In3FeIr4O14 (space group R-3m) | GGA-PBEsol (remark: doubtful) | volume per atom 11 Å³ per atom
Co2ZrSi2 (space group I4/mmm) | r²SCAN | lattice parameter a 3.719 Å | lattice parameter c 9.602 Å
Ti3Ir2NiIn2Al, (010) slab, about 13 Å thick, orientation given in the ordered crystal's axes, with magnesium in place of the outermost indium | r²SCAN (remark: doubtful: the average over energy may be far from the value at the Fermi level itself, and can even change the other way) | electronic density of states near the Fermi level (within about 0.2 eV) 0.727 states/eV per atom
Y2CuAl3 (space group Cm), (010) surface, 4.4 Å film | r²SCAN (remark: doubtful) | electronic density of states near the Fermi level (within about 0.2 eV) 0.666 states/eV per atom
Ag2HgI4 (space group P-42m), Al substituting for Hg, 1 in 4 | HSE | substitution energy 0.0 eV
vanadium(III) sulfide (space group R-3c) | GGA-PBEsol | electronic density of states near the Fermi level (within about 0.2 eV) 0.494 states/eV per atom
AgZnTe2 (space group I-42d), (110) surface, d_slab = 8.8 Å | PBEsol+D3 (remark: doubtful: it includes the strain energy of another functional's geometry) | surface energy σ 0.5 J/m^2
W4Mo3 (space group C2/m), neutral V_W (site 2 of 2), in the molybdenum-rich limit, using a cell of 28 atoms | TM (remark: doubtful: it includes the strain energy of another functional's geometry) | E_f 3.9 eV
IrGe2 (space group Fm-3m), Ga substituting for Ge, 1 in 16 | HSE | electronic density of states near the Fermi level (within about 0.4 eV) 0.374 states/eV per atom
ordered In0.5Ga0.5Te0.5S0.5 (space group Pm) | DFT-LDA | calculated electronic band gap 0.3 eV
ordered In0.5Ga0.5S (space group I4/mcm) | r²SCAN | volume per atom 23 Å³ per atom
Sr2PdAg3Zn4 (space group P-4m2) | PET-OMAD-S (machine-learned potential) | elastic stiffness coefficient c44 18.65 GPa | ν (Hill average) 0.407
rock salt zirconium carbide, Nb_Zr, 1 of 16 replaced | rev-vdW-DF2 | electronic density of states near the Fermi level (within about 0.4 eV) 0.176 states/eV per atom
Mg4ZrNb3N8 (space group R-3m), neutral Zr_Mg (site 1 of 2), 32-atom supercell, referenced to the pure elements | GGA-PBEsol | E_f -1.8 eV
NbZn7Se8 (space group Cm), pair in the close arrangement | r²SCAN | total magnetization of the cell 5.929 Bohr magnetons
VNiGa (space group P-6m2), (11-20) surface, d_slab = 6.1 Å | HSE03 | electronic density of states near the Fermi level (within about 0.2 eV) 0.867 states/eV per atom
Sc4NbCo5 (space group P4/mmm) | PET-OMat-S (machine-learned potential) | volume per atom 15 Å³ per atom
dicobalt arsenide (space group P-62m) | mBEEF | electronic density of states near the Fermi level (within about 0.4 eV) 0.685 states/eV per atom | degree of spin polarisation around EF -40.12 % | maximum local spin moment 1.259 Bohr magnetons
LaYO2 (space group R-3m) | MACE-MPA-0 (machine-learned potential) | lowest optical-branch frequency at the BZ center (negative for an imaginary mode) 89.88 cm⁻¹
GaAlS2Se (space group Cmc21) | rev-vdW-DF2 | volume per atom 21 Å³ per atom
Be3N2, (10-10) film, about 7 Å thick, with Mn for the outermost Be | HISS | maximum local spin moment 3.812 Bohr magnetons
V18Cu2NiP3 (space group P3) | r2SCAN+rVV10 | calculated electronic band gap 0.0 eV
BaNb6ZnO9 (space group I2_12_12_1), far configuration | PET-OMAD-S (machine-learned potential) | energy of the pair relative to the two isolated defects 0.085 eV
monoclinic tungsten trioxide (space group P2_1/c) | vdW-DF2 (remark: doubtful: it includes the strain energy of another functional's geometry) | formation energy -2.5 eV atom⁻¹; vs lab value: formation enthalpy -200.84 kcal/mol (298 K)